First-principles data

Ruddlesden-Popper dibarium stannate, [001] axis strained by +1%, remaining dimensions unchanged by optB88-vdW => calculated smallest direct gap 3.128 eV
RuTi3 (space group Cmcm) by HSE => formation energy -0.4 eV/atom
ZnCAs2 (space group R-3m) by PET-MAD-S 1.6 (machine-learned potential) => shear modulus (Hill average) 16.02 GPa, Young's modulus (Hill average) 43.03 GPa, elastic constant C11 51.67 GPa, elastic constant C12 24.40 GPa, elastic constant C13 34.52 GPa, elastic constant C33 189.1 GPa
Mo4Al (space group I4/m) by r²SCAN => density 8.847 g/cm³, mean distance to the nearest neighbour 2.663 Å, lattice constant a 6.981 Å, lattice constant c 3.164 Å, mean distance from the Al site to its 14 nearest neighbours 2.904 Å
Sr2CaZn (space group P4mm) by HSE => calculated band gap 0.0 eV
MgNiGe (space group P4/nmm) by GGA-PBEsol => resistivity times mean free path, ρλ (along c) 11.10 10⁻¹⁶ Ω m²
ordered Si0.75Sn0.25 (space group Pm-3m) by LDA (remark: doubtful) => density of states within about 0.2 eV of the Fermi level 0.385 states/eV per atom
Ni3InN (space group Pm-3m) by PBEsol+DMFT => calculated band gap 0.0 eV
Mg2CdZn2Se5 (space group R3m), +1.5% biaxial strain in the (0001) plane, other dimensions held by GGA-PBEsol => calculated band gap 1.1 eV
WC-type molybdenum monocarbide, (0001) plane strained biaxially by +2% by HSE => density of states within about 0.2 eV of the Fermi level 0.166 states/eV per atom, mean Fermi velocity 6.225 10⁵ m/s, energy relative to the unstrained cell 21.69 meV/atom, mean in-plane stress, positive in tension 16.28 GPa
Pd2In4MgSr (space group Immm) by r²SCAN => density 7.042 g/cm³, mean distance to the nearest neighbour 2.747 Å, lattice constant a 4.371 Å, lattice constant b 8.032 Å, lattice constant c 10.53 Å, mean distance from Mg to its 2 nearest neighbours 2.551 Å
CuLi2As (space group F-43m) by HSE => calculated smallest direct gap 1.515 eV